Calculated properties

Crystal; Symmetry; Functional; Result
triclinic C₁₂H₂₀Ca₂CuN₆O₂₂; P1̄; r²SCAN+U+rVV10; site moments (Cu) 0.71 μB
tetragonal Ca₅InSi₂; I4/mcm; DFT-r2SCAN; calculated band gap 0.00 eV
rhombohedral CsHf₂(AsO₄)₃; R3̄c; DFT-r2SCAN; "electrons per atom (filled shells, As 4p) 1.1; band centre from the valence band top (filled shells, As 4p) -4.48 eV; electrons per atom (filled shells, O 2p) 5.0; band centre from the valence band top (filled shells, O 2p) -2.00 eV"
Sc2Hf3Co2; C2/m; DFT-r2SCAN; "electrons per atom (filled shells, Sc 3d) 1.8; band centre from the Fermi level (filled shells, Sc 3d) -1.44 eV; electrons per atom (filled shells, Hf 5d) 3.1; band centre from the Fermi level (filled shells, Hf 5d) -1.96 eV; electrons per atom (filled shells, Co 3d) 7.8; band centre from the Fermi level (filled shells, Co 3d) -2.26 eV"
tetragonal ordered MgIn₄.₅Ga₀.₅; P4/mmm; DFT-r2SCAN; "width of hyperbolic range 0.00 eV; mean interband ε2 from 800 to 2500 nm 103"
orthorhombic Hf₃In₅; Cmmm; DFT-r2SCAN; mean interband ε2 from 800 to 2500 nm 34
Cs2TlMo3F12; C2/m; r²SCAN+U; "field gradient Vzz (Cs) 3.21 ×10²¹ V/m²; field gradient's asymmetry (Cs) 0.52; quadrupole coupling size (Cs) 0.266 MHz; highest NQR line (Cs) 0.055 MHz; field gradient Vzz (Tl) 6.44 ×10²¹ V/m²; field gradient's asymmetry (Tl) 0.94"
tetragonal ordered Hf₀.₅Zr₀.₅NiCuIn; P4̄m2; DFT-r2SCAN; "electrons per atom (filled shells, Hf 5d) 3.3; band centre from the Fermi level (filled shells, Hf 5d) -2.56 eV; electrons per atom (filled shells, Zr 4d) 3.3; band centre from the Fermi level (filled shells, Zr 4d) -2.36 eV; electrons per atom (filled shells, Ni 3d) 8.9; band centre from the Fermi level (filled shells, Ni 3d) -1.79 eV"